With r²SCAN+U+rVV10, we obtain for CoZrBr6 (space group C2/c, monoclinic) an rms vibrational amplitude of cobalt along a single axis at T = 0 K of 0.053 Å, an rms vibrational amplitude of zirconium along a single axis at T = 0 K of 0.044 Å and an rms vibrational amplitude of bromine along a single axis at T = 0 K of 0.051 Å.

Calculations on Sr2Mn3(HPO4)2(PO4)2 (space group P21/c, monoclinic) with r²SCAN+U yield an rms vibrational amplitude of strontium along a single axis at T = 0 K of 0.044 Å, an rms vibrational amplitude of manganese along a single axis at T = 0 K of 0.046 Å, an rms vibrational amplitude of hydrogen along a single axis at T = 0 K of 0.121 Å, an rms vibrational amplitude of phosphorus along a single axis at T = 0 K of 0.042 Å and an rms vibrational amplitude of oxygen along a single axis at T = 0 K of 0.062 Å.

Calculations on Pt8In2As (space group P4/mmm) with DFT (r2SCAN) yield an rms vibrational amplitude of platinum along a single axis at T = 0 K of 0.031 Å, an rms vibrational amplitude of indium along a single axis at T = 0 K of 0.035 Å and an rms vibrational amplitude of arsenic along a single axis at T = 0 K of 0.037 Å.

Calculations on AcHICl (space group R3m, rhombohedral) with r²SCAN+rVV10 yield an rms vibrational amplitude of actinium along a single axis at T = 0 K of 0.034 Å, an rms vibrational amplitude of hydrogen along a single axis at T = 0 K of 0.140 Å, an rms vibrational amplitude of iodine along a single axis at T = 0 K of 0.044 Å and an rms vibrational amplitude of chlorine along a single axis at T = 0 K of 0.059 Å.

With r²SCAN+rVV10, we obtain for Cs2Pb2O3 (space group I213, cubic) an rms vibrational amplitude of cesium along a single axis at T = 0 K of 0.045 Å, an rms vibrational amplitude of lead along a single axis at T = 0 K of 0.036 Å and an rms vibrational amplitude of oxygen along a single axis at T = 0 K of 0.074 Å.

With DFT (r2SCAN), we obtain for Cu8Ga2Al (space group C2/m, monoclinic) an rms vibrational amplitude of copper along a single axis at T = 0 K of 0.044 Å, an rms vibrational amplitude of gallium along a single axis at T = 0 K of 0.042 Å and an rms vibrational amplitude of aluminum along a single axis at T = 0 K of 0.051 Å.

Calculations on HfTaVO6 (space group P42nm) with r²SCAN+U yield an rms vibrational amplitude of hafnium along a single axis at T = 0 K of 0.029 Å, an rms vibrational amplitude of tantalum along a single axis at T = 0 K of 0.028 Å, an rms vibrational amplitude of vanadium along a single axis at T = 0 K of 0.037 Å and an rms vibrational amplitude of oxygen along a single axis at T = 0 K of 0.054 Å.

With DFT (r2SCAN), we obtain for AgRhSnS4 (space group Imma, orthorhombic) an rms vibrational amplitude of silver along a single axis at T = 0 K of 0.046 Å, an rms vibrational amplitude of rhodium along a single axis at T = 0 K of 0.033 Å, an rms vibrational amplitude of tin along a single axis at T = 0 K of 0.037 Å and an rms vibrational amplitude of sulfur along a single axis at T = 0 K of 0.047 Å.

Calculations on CuPtO2 (space group Pmna) with DFT (r2SCAN) yield an rms vibrational amplitude of copper along a single axis at T = 0 K of 0.041 Å, an rms vibrational amplitude of platinum along a single axis at T = 0 K of 0.027 Å and an rms vibrational amplitude of oxygen along a single axis at T = 0 K of 0.049 Å.

Calculations on Tb3Mn2C6 (space group P63/m, hexagonal) with DFT (r2SCAN) yield an rms vibrational amplitude of terbium along a single axis at T = 0 K of 0.032 Å, an rms vibrational amplitude of manganese along a single axis at T = 0 K of 0.038 Å and an rms vibrational amplitude of carbon along a single axis at T = 0 K of 0.057 Å.

Calculations on La2ThS5 (space group Pnma) with DFT (r2SCAN) yield an rms vibrational amplitude of lanthanum along a single axis at T = 0 K of 0.036 Å, an rms vibrational amplitude of thorium along a single axis at T = 0 K of 0.030 Å and an rms vibrational amplitude of sulfur along a single axis at T = 0 K of 0.052 Å.

Calculations on SrLa2SnO6 (space group R-3, rhombohedral) with DFT (r2SCAN) yield an rms vibrational amplitude of strontium along a single axis at T = 0 K of 0.038 Å, an rms vibrational amplitude of lanthanum along a single axis at T = 0 K of 0.035 Å, an rms vibrational amplitude of tin along a single axis at T = 0 K of 0.031 Å and an rms vibrational amplitude of oxygen along a single axis at T = 0 K of 0.062 Å.

With DFT (r2SCAN), we obtain for Mg2Cr3TiS8 (space group R-3m, rhombohedral) an rms vibrational amplitude of magnesium along a single axis at T = 0 K of 0.057 Å, an rms vibrational amplitude of chromium along a single axis at T = 0 K of 0.043 Å, an rms vibrational amplitude of titanium along a single axis at T = 0 K of 0.047 Å and an rms vibrational amplitude of sulfur along a single axis at T = 0 K of 0.050 Å.

With DFT (r2SCAN), we obtain for Zn3WN4 (space group I-42m) an rms vibrational amplitude of zinc along a single axis at T = 0 K of 0.042 Å, an rms vibrational amplitude of tungsten along a single axis at T = 0 K of 0.026 Å and an rms vibrational amplitude of nitrogen along a single axis at T = 0 K of 0.052 Å.

With DFT (r2SCAN), we obtain for SrRhF6 (space group P-1, triclinic) an rms vibrational amplitude of strontium along a single axis at T = 0 K of 0.046 Å, an rms vibrational amplitude of rhodium along a single axis at T = 0 K of 0.035 Å and an rms vibrational amplitude of fluorine along a single axis at T = 0 K of 0.064 Å.

Calculations on K2NaAlO3 (space group Cmme, orthorhombic) with DFT (r2SCAN) yield an rms vibrational amplitude of potassium along a single axis at T = 0 K of 0.059 Å, an rms vibrational amplitude of sodium along a single axis at T = 0 K of 0.062 Å, an rms vibrational amplitude of aluminum along a single axis at T = 0 K of 0.044 Å and an rms vibrational amplitude of oxygen along a single axis at T = 0 K of 0.062 Å.

With DFT (r2SCAN), we obtain for Dy2Zn(SO4)2(TeO3)2 (space group P-1) an rms vibrational amplitude of dysprosium along a single axis at T = 0 K of 0.032 Å, an rms vibrational amplitude of zinc along a single axis at T = 0 K of 0.043 Å, an rms vibrational amplitude of tellurium along a single axis at T = 0 K of 0.034 Å, an rms vibrational amplitude of sulfur along a single axis at T = 0 K of 0.042 Å and an rms vibrational amplitude of oxygen along a single axis at T = 0 K of 0.061 Å.

Calculations on Rh3Te4 (space group C2/m, monoclinic) with DFT (r2SCAN) yield an rms vibrational amplitude of rhodium along a single axis at T = 0 K of 0.039 Å and an rms vibrational amplitude of tellurium along a single axis at T = 0 K of 0.036 Å.

Calculations on Cs2RuO4 (space group Pnma) with DFT (r2SCAN) yield an rms vibrational amplitude of cesium along a single axis at T = 0 K of 0.050 Å, an rms vibrational amplitude of ruthenium along a single axis at T = 0 K of 0.044 Å and an rms vibrational amplitude of oxygen along a single axis at T = 0 K of 0.082 Å.

Calculations on Ga2TeSe2 (space group Cc) with r²SCAN+rVV10 yield an rms vibrational amplitude of gallium along a single axis at T = 0 K of 0.046 Å, an rms vibrational amplitude of tellurium along a single axis at T = 0 K of 0.040 Å and an rms vibrational amplitude of selenium along a single axis at T = 0 K of 0.047 Å.

Calculations on Cu3Au-type Mn3Sb with DFT (r2SCAN) yield an rms vibrational amplitude of manganese along a single axis at T = 0 K of 0.048 Å and an rms vibrational amplitude of antimony along a single axis at T = 0 K of 0.036 Å.

Calculations on NaErO2 (space group C2/c, monoclinic) with DFT (r2SCAN) yield an rms vibrational amplitude of sodium along a single axis at T = 0 K of 0.063 Å, an rms vibrational amplitude of erbium along a single axis at T = 0 K of 0.029 Å and an rms vibrational amplitude of oxygen along a single axis at T = 0 K of 0.055 Å.

With DFT (r2SCAN), we obtain for Ba3ZrF10 (space group Cmcm, orthorhombic) an rms vibrational amplitude of barium along a single axis at T = 0 K of 0.039 Å, an rms vibrational amplitude of zirconium along a single axis at T = 0 K of 0.035 Å and an rms vibrational amplitude of fluorine along a single axis at T = 0 K of 0.067 Å.

Calculations on CaLa2SnO6 (space group R-3) with DFT (r2SCAN) yield an rms vibrational amplitude of calcium along a single axis at T = 0 K of 0.043 Å, an rms vibrational amplitude of lanthanum along a single axis at T = 0 K of 0.037 Å, an rms vibrational amplitude of tin along a single axis at T = 0 K of 0.030 Å and an rms vibrational amplitude of oxygen along a single axis at T = 0 K of 0.063 Å.

With DFT (r2SCAN), we obtain for Na2BeGeO4 (space group P21/c) an rms vibrational amplitude of sodium along a single axis at T = 0 K of 0.065 Å, an rms vibrational amplitude of beryllium along a single axis at T = 0 K of 0.059 Å, an rms vibrational amplitude of germanium along a single axis at T = 0 K of 0.035 Å and an rms vibrational amplitude of oxygen along a single axis at T = 0 K of 0.057 Å.

Calculations on LaAgMgTe3 (space group P21/m, monoclinic) with r²SCAN+rVV10 yield an rms vibrational amplitude of silver along a single axis at T = 0 K of 0.048 Å, an rms vibrational amplitude of lanthanum along a single axis at T = 0 K of 0.039 Å, an rms vibrational amplitude of magnesium along a single axis at T = 0 K of 0.067 Å and an rms vibrational amplitude of tellurium along a single axis at T = 0 K of 0.040 Å.

With r²SCAN+U, we obtain for Sr2MnPdO6 (space group R-3, rhombohedral) an rms vibrational amplitude of strontium along a single axis at T = 0 K of 0.039 Å, an rms vibrational amplitude of manganese along a single axis at T = 0 K of 0.036 Å, an rms vibrational amplitude of palladium along a single axis at T = 0 K of 0.028 Å and an rms vibrational amplitude of oxygen along a single axis at T = 0 K of 0.061 Å.

Calculations on BaTa2O6 (space group C2/m, monoclinic) with DFT (r2SCAN) yield an rms vibrational amplitude of barium along a single axis at T = 0 K of 0.041 Å, an rms vibrational amplitude of tantalum along a single axis at T = 0 K of 0.028 Å and an rms vibrational amplitude of oxygen along a single axis at T = 0 K of 0.058 Å.

With DFT (r2SCAN), we obtain for beta-VO(PO4) (space group Pnma, orthorhombic) an rms vibrational amplitude of vanadium along a single axis at T = 0 K of 0.040 Å, an rms vibrational amplitude of phosphorus along a single axis at T = 0 K of 0.040 Å and an rms vibrational amplitude of oxygen along a single axis at T = 0 K of 0.060 Å.

Calculations on Cu3TaTe2S2 (space group Cmm2, orthorhombic) with DFT (r2SCAN) yield an rms vibrational amplitude of copper along a single axis at T = 0 K of 0.050 Å, an rms vibrational amplitude of tantalum along a single axis at T = 0 K of 0.030 Å, an rms vibrational amplitude of tellurium along a single axis at T = 0 K of 0.038 Å and an rms vibrational amplitude of sulfur along a single axis at T = 0 K of 0.050 Å.

With DFT (r2SCAN), we obtain for EuCuSb (space group P63/mmc, hexagonal) an rms vibrational amplitude of europium along a single axis at T = 0 K of 0.038 Å, an rms vibrational amplitude of copper along a single axis at T = 0 K of 0.050 Å and an rms vibrational amplitude of antimony along a single axis at T = 0 K of 0.038 Å.

With DFT (r2SCAN), we obtain for La3FeGaS7 (space group P63, hexagonal) an rms vibrational amplitude of lanthanum along a single axis at T = 0 K of 0.038 Å, an rms vibrational amplitude of iron along a single axis at T = 0 K of 0.051 Å, an rms vibrational amplitude of gallium along a single axis at T = 0 K of 0.043 Å and an rms vibrational amplitude of sulfur along a single axis at T = 0 K of 0.053 Å.